Simulation summary

crystal & space group & system & theory & remark & result \\
\hline
AlRh₂Ti & I4/mmm, tetragonal & neutral Rh vacancy defect, 32-atom supercell, elemental reference states & mBEEF & doubtful: it includes the strain energy of another functional's geometry & formation energy 2.78 eV \\
FeLa₂LiO₆ & R-3, rhombohedral & Ag on the Li site, site fraction 1/4 & DFT-PBEsol & not the ground state & computed widest gap near the Fermi level 0.235 eV; computed gap between filled and empty levels 0.000 eV \\